AlGa$_2$InAs$_4$ in P$\bar{4}$m2, #115, [100] axis strained uniaxially by -1.2%; PET-OMAD-S+D3(BJ) (machine-learned potential) (remark: without LO-TO splitting); top zone-centre optical mode: 376 cm⁻¹
Ru$_3$NaSi$_2$ in P6/mmm, #191; PET-OMat-S (machine-learned potential) (remark: without LO-TO splitting); top zone-centre optical mode: 425 cm⁻¹